First-principles data

Within r²SCAN+rVV10, Ge3Te2Se (Pmmn) is found to have a m*_DOS (electrons) of 0.67 m0, an effective density of states at the conduction band edge at 300 K of 1.4e+19 cm^-3, a gap to the next-higher conduction band of 0.00 eV, a mh of 0.12 m0, a m*_DOS,h of 0.35 m0 and a VB effective density of states at 300 K of 5.3e+18 cm^-3. Rb2Pu2O5 (P4/mmm, tetragonal) was studied in r2SCAN meta-GGA, where its m*_DOS (electrons) equals 7.8 m0, its effective density of states at the conduction band edge at 300 K equals 5.4e+20 cm^-3, its ΔE to next CB (same spin) equals 0.06 eV, its mh equals 3.3 m0, its m*_DOS,h equals 4.1 m0 and its VB effective density of states at 300 K equals 2.1e+20 cm^-3. CdHf2TeO8 (Cmmm, orthorhombic) was studied in r2SCAN meta-GGA, where its m*_DOS (electrons) equals 1.1 m0, its effective density of states at the conduction band edge at 300 K equals 2.8e+19 cm^-3, its gap to the next-higher conduction band equals 1.91 eV, its mh equals 1.1 m0, its m*_DOS,h equals 2.6 m0 and its VB effective density of states at 300 K equals 1.1e+20 cm^-3. Within r²SCAN+rVV10, Rb3YPu2Se6 (C2/m, monoclinic) is found to have a m*_DOS (electrons) of 20 m0, an effective density of states at the conduction band edge at 300 K of 2.2e+21 cm^-3, a ΔE to next CB (same spin) of 0.00 eV, a m*_DOS,h of 18 m0, a VB effective density of states at 300 K of 1.8e+21 cm^-3 and an energy offset ΔE to the next same-spin valence band of 0.00 eV. MgNbRuIn (F-43m) was studied in r2SCAN meta-GGA, where its m*_DOS (electrons) equals 1.2 m0, its effective density of states at the conduction band edge at 300 K equals 3.2e+19 cm^-3, its gap to the next-higher conduction band equals 0.25 eV, its mh equals 0.62 m0, its m*_DOS,h equals 2.6 m0 and its VB effective density of states at 300 K equals 1e+20 cm^-3. Cs2KNbPo4 (I-42m, tetragonal) was studied in r²SCAN+rVV10, where its m*_DOS (electrons) equals 0.85 m0, its effective density of states at the conduction band edge at 300 K equals 2e+19 cm^-3, its gap to the next-higher conduction band equals 0.05 eV, its mh equals 0.84 m0, its m*_DOS,h equals 1.4 m0 and its VB effective density of states at 300 K equals 4.2e+19 cm^-3. Rb3KAu2As2 (Pm, monoclinic) was studied in r²SCAN+rVV10, where its m*_DOS (electrons) equals 0.42 m0, its effective density of states at the conduction band edge at 300 K equals 6.9e+18 cm^-3, its gap to the next-higher conduction band equals 0.45 eV, its mh equals 2.4 m0, its m*_DOS,h equals 2.4 m0 and its VB effective density of states at 300 K equals 9.3e+19 cm^-3. Within r2SCAN meta-GGA, Na2BaCuF8 (P-1) is found to have a m*_DOS (electrons) of 18 m0, an effective density of states at the conduction band edge at 300 K of 1.9e+21 cm^-3, a ΔE to next CB (same spin) of 0.58 eV, a m*_DOS,h of 31 m0, a VB effective density of states at 300 K of 4.2e+21 cm^-3 and an energy offset ΔE to the next same-spin valence band of 0.23 eV. LiEu2Al(CN2)4 (C2/c, monoclinic) was studied in r2SCAN meta-GGA, where its m*_DOS (electrons) equals 0.75 m0, its effective density of states at the conduction band edge at 300 K equals 1.6e+19 cm^-3, its ΔE to next CB (same spin) equals 0.74 eV, its absolute energy difference between the majority- and minority-spin conduction band edges equals 0.30 eV, its mh equals 48 m0 and its m*_DOS,h equals 20 m0. Within r²SCAN+rVV10, C16H17ClN4OS (P-1, triclinic) is found to have a m*_DOS (electrons) of 6.6 m0, an effective density of states at the conduction band edge at 300 K of 4.3e+20 cm^-3, a gap to the next-higher conduction band of 0.01 eV, a mh of 11 m0, a m*_DOS,h of 6.7 m0 and a VB effective density of states at 300 K of 4.3e+20 cm^-3. Li2Cr2O7·2H2O (Cc, monoclinic) was studied in r2SCAN meta-GGA, where its m*_DOS (electrons) equals 16 m0, its effective density of states at the conduction band edge at 300 K equals 1.6e+21 cm^-3, its gap to the next-higher conduction band equals 0.00 eV, its m*_DOS,h equals 24 m0, its VB effective density of states at 300 K equals 3e+21 cm^-3 and its energy spacing of the two uppermost valence bands equals 0.00 eV. Within r2SCAN meta-GGA, BaCeNiS3 (Cmcm, orthorhombic) is found to have a m*_DOS (electrons) of 15 m0, an effective density of states at the conduction band edge at 300 K of 1.5e+21 cm^-3, a ΔE to next CB (same spin) of 0.00 eV, an absolute energy difference between the majority- and minority-spin conduction band edges of 0.49 eV, a mh of 2.7 m0 and a m*_DOS,h of 1.6 m0.